r2SCAN+rVV10 predicts that monolayer GaInSe₂Te in the α-In₂Se₃ structure (bottom to top: Se-Ga-Te-In-Se) (the polar form is the one with its fourfold metal below, uniform polarization reversal at fixed lattice, starting with the fourfold metal below and sixfold above, s is the path length over all atoms) (remark: not checked against measurements; rough, as the gap is nearly or fully closed) has a vacuum-to-vacuum electrostatic potential step (top minus bottom, s = 0.34 Å) of -1.09 V, a vacuum-to-vacuum electrostatic potential step (top minus bottom, s = 0.68 Å) of -1.04 V, a vacuum-to-vacuum electrostatic potential step (top minus bottom, s = 1.02 Å) of -0.92 V, a vacuum-to-vacuum electrostatic potential step (top minus bottom, s = 1.36 Å) of -0.73 V, a vacuum-to-vacuum electrostatic potential step (top minus bottom, s = 1.69 Å) of -0.51 V and a vacuum-to-vacuum electrostatic potential step (top minus bottom, s = 2.04 Å) of -0.31 V.